Computed values

r2SCAN predicts that an O atom (bonded to 1 In, 1 Ga and 1 Zn at 1.84 to 2.11 Å) in amorphous InGaZnO4 quenched at 270 K/ps (quenched, defect-free, sample ID 1) (remark: such values missed their lab check; a learned potential made the glass) has a NQCC C_Q for ¹⁷O of -4.29 MHz and an EFG tensor asymmetry of 0.65.